Computed values

Formula & Symmetry & System & Functional & Remark & Result \\
\hline
gaseous YCl(SH) & - & name: chloro(sulfanyl)yttrium & ωB97M-V//ωB97X-D3(BJ) & not checked against measurements & adiabatic ionization energy 6.34 eV \\
anatase (titanium dioxide) & - & bismuth-for-titanium substitution (BiTi), lowest-energy structure taken separately for each charge & HSE & not checked against measurements & lowest principal value of the elastic dipole (positive if it expands the crystal) (charge -1, Fermi level at the valence band top) 24.5 eV; middle principal value of the elastic dipole (positive if it expands the crystal) (charge -1, Fermi level at the valence band top) 28.1 eV; highest principal value of the elastic dipole (positive if it expands the crystal) (charge -1, Fermi level at the valence band top) 28.1 eV \\
amorphous Al$_{2}$O$_{3}$ with an unpassivated surface & - & reaction Al* + Hhfac(g) → Al(hfac)* + H* (on O) at a top Al atom (originally bonded to 3 O), surface unit cell of 1.11 nm² & ωB97M-V//r2SCAN+rVV10 & not checked against measurements; one patch of a glass that a learned potential made & reaction energy of the ligand's uptake -3.14 eV \\
reaction of H$_{2}$O$_{2}$ with Zr(OH)$_{3}$(OZrF$_{3}$) in water to give ZrF$_{3}$(OOH) and Zr(OH)$_{4}$ & - & 1 mol dm⁻³ in pure water, undissociated forms, no explicit solvent & ωB97M-V/SMD//B3LYP-D4 & checked against only a few measurements & Gibbs energy of reaction at 25 °C 8.0 kJ/mol; electronic energy of reaction 20.0 kJ/mol \\
otherwise H-covered Si(001)-2×1 & - & reaction Br* + H* → HBr(g) (recombinative desorption) at the two atoms of one dimer (Si-Br and Si-H), 2.36 nm² cell & RPBE//r2SCAN+rVV10 & not checked against measurements & reaction energy (to the separated products) 2.55 eV; reaction energy (to the adsorbed products, before desorption) 2.52 eV; desorption energy of the gaseous product 0.03 eV \\
amorphous oxide of In and Ga in the atomic ratio 2:1 & - & O atom (bonded to 4 In at 2.12 to 2.30 Å), undefected host, quenched structure no. 2 & HSE06 on r2SCAN geometries & such values missed their lab check; a learned potential made the glass & quadrupole coupling C_Q of ¹⁷O -2.11 MHz \\
the aqueous cleavage of the Si-N bond of Si(NH2)2(OH)-NHSiH3 (a cluster model of silicon nitride) by NH3 & - & 3 further explicit waters, etchant at 1 mol/L, associative path & r2SCAN-D4/SMD//B3LYP-D4 & this method missed its lab check & Gibbs energy of the fourth transition state relative to the separated reactants (Si-N breaks, 25 °C) 74.9 kJ/mol; Gibbs energy of the product complex relative to the separated reactants (25 °C) 4.5 kJ/mol \\
glassy InGaZnO$_{4}$ & - & Ga atom (bonded to 4 O at 1.80 to 1.91 Å), undefected host, quenched structure no. 8 & r²SCAN & such values missed their lab check; a learned potential made the glass; the sign means little, as η is near 1 & quadrupole coupling C_Q of ⁷¹Ga -16.3 MHz; field-gradient asymmetry η 0.96 \\
process that consumes Mo(CO)6(g), 2 SiHCl3(g) and 2 H2(g) to deposit MoSi2(s) and evolve 6 CO(g) and 6 HCl(g) & - & - & rev-vdW-DF2 & this method missed its lab check, putting depositions too far uphill & electronic reaction energy 8.10 eV; reaction free energy with each gas at 1 bar (200 °C) 3.06 eV; reaction free energy with each gas at 1 bar (300 °C) 2.09 eV; reaction free energy with each gas at 1 bar (400 °C) 1.12 eV \\
amorphous WO$_{3}$ surface bearing 4.1 OH groups per square nanometer, a model of the native oxide on W metal & - & (dimethylamino)trimethylsilane adsorbed, cell footprint 1.46 nm², gas pressure set to 10 Pa & transition-state theory on ωB97M-V//r2SCAN+rVV10 & not checked against measurements; one patch of a glass that a learned potential made & log10 of the equilibrium fractional coverage by the intact molecule, ignoring reactions (250 °C) -8.1 \\
gas-phase dissociation AlMe2(NHMe) → AlMe2 + NHMe & - & - & PBE0-D3(BJ)//ωB97X-D3(BJ) & not checked against measurements & bond dissociation energy at 0 K 4.12 eV \\
β-silicon nitride & - & arsenic-for-silicon substitution (AsSi), spin-polarized, total moment 1 μB at charge state -2 and 0 μB at charge state -3 & DD-r2SCAN & it has rearranged away from the named sites; one charge is never the lowest (negative U); such barriers missed their lab check, and real ones can be far lower & classical capture barrier from the configuration-coordinate curves (electron capture at charge -2) 0.03 eV; Marcus capture barrier (electron capture at charge -2) 0.02 eV \\
amorphous In-Ga-Zn oxide (In:Ga:Zn = 5:1:3) & - & O atom (bonded to 3 In and 2 Zn at 2.10 to 2.49 Å), defect-free, quenched sample 2 & r²SCAN & such values missed their lab check; a learned potential made the glass & quadrupole coupling C_Q of ¹⁷O 1.32 MHz; field-gradient asymmetry η 0.53 \\
gaseous TiCl3(iPr-amd) & - & iPr-amd: N,N'-diisopropylacetamidinato & PBE0-D3(BJ) & - & dipole moment 6.86 D; HOMO energy -6.85 eV; calculated HOMO-LUMO gap 4.13 eV; zero-point energy 654.5 kJ/mol; standard entropy at 298 K 596 J/(mol K); harmonic wavenumber of the strongest infrared band 1585 cm-1 \\
pristine (001) facet of C54-type TiSi$_{2}$ & - & surface Ti atom (bonded to 7 Si, and to Cl of the adsorbate; 0.1 Å above the adsorbate-free surface's top heavy atom) beside intact adsorbed AlCl3, surface concentration Γ = 0.64 nm⁻² & r2SCAN ΔSCF on r2SCAN+rVV10 geometries & its lab check passed, but had no case like this; the thin slab distorts; the surface is metastable, as it has a lower form; its calibration, in a metal, may not carry over; at best metastable, as a reacted form is lower; a bond of the surface opens & core-level Ti 2p3/2 binding energy (from the Fermi level, calibrated to one measured line) 454.04 eV \\
monoclinic hafnium oxide & P2$_{1}$/c & interstitial iridium (Ir$_{i}$), lowest-energy structure taken separately for each charge & HSE & not checked against measurements & transition level above valence band (+1/-1) 4.28 eV; pressure coefficient of the transition level's height above the valence band (+1/-1) -3 meV/GPa; pressure coefficient of the transition level's depth below the conduction band (+1/-1) 3 meV/GPa \\
CF3CO adsorbed on Ir(111) & - & - & rev-vdW-DF2 & this method missed its lab check & formation energy (against H2O(g), CH4(g), HF(g) and H2(g)) 3.64 eV \\
the gas-phase reaction ScCl2(OSiMe3) → ScCl2 + OSiMe3 & - & - & PBE0-D3(BJ) & - & Sc-O distance to the leaving ligand in the reactant 1.832 Å; total Wiberg-Mayer bond order to the leaving ligand 1.03; relaxed force constant of the bond that breaks 385 N/m; Bader charge on the leaving ligand in the reactant -0.62 e; electronic dissociation energy to unrelaxed fragments 557 kJ/mol \\
gaseous IO2 & - & name: iodine dioxide & PBE0-D3(BJ)//ωB97X-D3(BJ) & not checked against measurements & vertical ionization energy 10.02 eV; adiabatic ionization energy 10.01 eV; vertical electron affinity 2.26 eV; adiabatic electron affinity 2.46 eV; anion vertical detachment energy 2.51 eV \\
cuprostibite (dicopper antimonide) & - & - & PBEsol + Boltzmann transport & the same calculation in r2SCAN missed its lab check & electron mean free path at 295 K, as ρλ over the phonon-limited resistivity (along a) 12.4 nm; electron mean free path at 295 K, as ρλ over the phonon-limited resistivity (along c) 12.5 nm; current-weighted electron mean free path at 295 K (along a) 13.0 nm; current-weighted electron mean free path at 295 K (along c) 13.1 nm \\
CCHCCHC on the (111) surface of rhodium & - & - & r2SCAN+rVV10//rev-vdW-DF2 & the same calculation in rev-vdW-DF2 missed its lab check; the slab's lower magnetic state isn't used & formation energy (against CH4(g) and H2(g)) 6.33 eV \\
amorphous indium gallium zinc oxide with an atomic ratio of In:Ga:Zn = 5:1:6 & - & In atom (bonded to 4 O; to 5 O without the defect; 2.47 Å from the defect) at an O vacancy (charge +2; the missing O was bonded to 2 In and 2 Zn; nearest metals In at 2.5 Å, Zn at 2.6 Å, Zn at 2.6 Å, Zn at 2.6 Å and In at 2.7 Å) & r²SCAN & such values missed their lab check, which had only other elements; a learned potential made the glass & quadrupole coupling C_Q of ¹¹⁵In 389 MHz; field-gradient asymmetry η 0.52 \\
the reaction Ru(EtCp)* → Ru* + (EtCp)* on Ru(10-11) & - & - & harmonic transition-state theory on rev-vdW-DF2 & this method missed its lab check on barriers; an earlier saddle may be higher; only an estimate, as no saddle converged & log10 of the forward rate constant in s⁻¹ (200 °C) 0.7; log10 of the forward rate constant in s⁻¹ (300 °C) 2.8; log10 of the forward rate constant in s⁻¹ (400 °C) 4.3; log10 of the backward rate constant in s⁻¹ (300 °C, per site at unit coverages) 1.7 \\
Al(CH3CH(CH2)CH3)3Cl adsorbed on Al-terminated θ-CuAl2(001) & - & - & rev-vdW-DF2 & - & shortest bond from adsorbate Cl to surface Al 2.35 Å; longest Al-C bond length within the adsorbate 2.05 Å; longest C-C bond length within the adsorbate 1.54 Å; Al-Cl bond length within the adsorbate 2.40 Å \\